Simulation summary

SnPbCl$_4$ in R$\bar{3}$m, -1.2% (11$\bar{2}$0) biaxial strain by MACE-MPA-0 (machine-learned potential) => E$_{strained}$ − E$_{unstrained}$ 1.194 meV atom⁻¹, average in-plane normal stress (+ tensile, − compressive) -0.564 GPa